DFT results

Task: estimate the SevenNet-l3i5+D3(BJ) (machine-learned potential) result for ScSbS2F2 (Pmn21).
Answer: bulk modulus 28 GPa

Task: estimate the PET-OMat-S (machine-learned potential) result for orthorhombic V6AlGe (Amm2).
Answer: bulk modulus 163 GPa

Task: estimate the PBEsol result for rhombohedral LiLaNBr (R3m).
Answer: bulk modulus 48 GPa

Q: What does r2SCAN give for triclinic Ag4Zn2Si2Se5S3 (P1)?
A: The bulk modulus is 59 GPa.

Q: What does BEEF-vdW give for Zr3Se2 (I4/mmm)?
A: The bulk modulus is 51 GPa.

Q: What does PBEsol give for monoclinic MgZnSi2P4 (Cm)?
A: The bulk modulus is 80 GPa.

Q: What does PBEsol give for cubic Ra2TlTaO6 (Fm-3m)?
A: The bulk modulus is 138 GPa.

Task: estimate the PET-OMat-S (machine-learned potential) result for rhombohedral CoPdGe4 (R-3m) (remark: doubtful: it relaxed to a cell whose proportions differ from the given one's by over 8%).
Answer: bulk modulus 104 GPa

Q: What does PBEsol give for rhombohedral Sc2CdO4 (R3m)?
A: The bulk modulus is 152 GPa.

Task: estimate the PET-OMAD-S (machine-learned potential) result for cubic MgCu2In (Fm-3m).
Answer: bulk modulus 88 GPa

Task: estimate the MACE-MPA-0 (machine-learned potential) result for tetragonal Zr2Ni2GeSi (P4mm).
Answer: bulk modulus 154 GPa

Q: What does PBEsol give for hexagonal YNi3Ag2 (P6/mmm)?
A: The bulk modulus is 139 GPa.

Q: What does MACE-MPA-0 (machine-learned potential) give for tetragonal LaCoAl5 (P4/mmm)?
A: The bulk modulus is 89 GPa.

Q: What does PBEsol give for tetragonal Sr2Li2CoO2S2 (I4/mmm)?
A: The bulk modulus is 74 GPa.

Q: What does PBEsol give for tetragonal MgNiPdAl (I4/mmm)?
A: The bulk modulus is 123 GPa.

Q: What does PBEsol give for KBC (P63/mmc)?
A: The bulk modulus is 125 GPa.

Q: What does PET-OMat-S (machine-learned potential) give for hexagonal LaCd3Al2 (P6/mmm)?
A: The bulk modulus is 56 GPa.

Q: What does PET-OMAD-S (machine-learned potential) give for MgPb2SSe2 (P-3m1)?
A: The bulk modulus is 54 GPa.

Q: What does PET-OMat-S (machine-learned potential) give for hexagonal Ta5As2P3 (P-6m2)?
A: The bulk modulus is 186 GPa.

Task: estimate the MACE-MPA-0 (machine-learned potential) result for CaGeS2 (Pm).
Answer: bulk modulus 45 GPa

Task: estimate the PBEsol result for RbKAu2C4 (I4/mmm).
Answer: bulk modulus 38 GPa

Task: estimate the HISS result for tetragonal Y2OsAgC (P4/mmm).
Answer: bulk modulus 129 GPa

Q: What does PET-OMAD-S (machine-learned potential) give for SrZnHgAl2 (Cmcm)?
A: The bulk modulus is 58 GPa.

Task: estimate the PBEsol result for WMoRh2 (P4/mmm).
Answer: bulk modulus 309 GPa